DFT results

According to DFT-PBEsol, hexagonal SnSiO<sub>4</sub> (P6<sub>3</sub>mc) (remark: doubtful: the cell and its end members may not have kept one structure) has an enthalpy of mixing ΔH<sub>mix</sub> from the P63/mmc end members SiO<sub>2</sub> and SnO<sub>2</sub> of 17.19 meV/atom.
At the PBEsol+DMFT level, neutral vanadium on the tungsten site (site 2 of 2) in monoclinic WVS2Se2 (No. 6) (periodic cell with 24 atoms) shows a maximum dynamically screened moment of a d shell in the paramagnetic state of 0.542 μ_B and a maximum instantaneous local moment of a d shell of 1.844 μ_B.